Calculated properties

We ran HSE06 on Rb2BaCd2SeS3 (Cm) and found that its excess enthalpy over a mechanical mixture of C2/m Rb$_2$BaCd$_2$Se$_4$ and C2/m Rb$_2$BaCd$_2$S$_4$ is 6.727 meV/atom.
When Ba1 Cd2 Rb2 S2 Se2 (Cm, no. 8) is calculated with TPSSh (remark: doubtful: it includes the strain energy of another functional's geometry), the excess enthalpy over a mechanical mixture of C2/m Rb$_2$BaCd$_2$Se$_4$ and C2/m Rb$_2$BaCd$_2$S$_4$ is 1.987 meV/atom.
When Ba1 Cd2 Rb2 S1 Se3 (Cm, no. 8) is calculated with TPSSh (remark: doubtful: it includes the strain energy of another functional's geometry), the excess enthalpy over a mechanical mixture of C2/m Rb$_2$BaCd$_2$Se$_4$ and C2/m Rb$_2$BaCd$_2$S$_4$ is 5.489 meV/atom.